{"formula": "amorphous SiO2 with 4.1 OH per nm²", "case": "reaction O-H* + O-Sn(iPr)(NMe2)2* → (O)2Sn(iPr)(NMe2)* + HNMe2 (later ligand exchange; following O-H* + Sn(iPr)(NMe2)3 → O-Sn(iPr)(NMe2)2* + HNMe2; the grafted Sn is bonded to one O of the surface), 1.45 nm² cell", "xc": "HSE06-D3(BJ)//r²SCAN+rVV10", "remark": "r2SCAN+rVV10 missed its lab check on barriers; may be largely strain; one patch of a glass that a learned potential made", "barrier height ΔE‡ [eV]": 0.29, "activation barrier for the reverse reaction, starting from the adsorbed products [eV]": 0.39, "overall energy barrier including desorption (largest rise from any state to a subsequent one) [eV]": 0.67}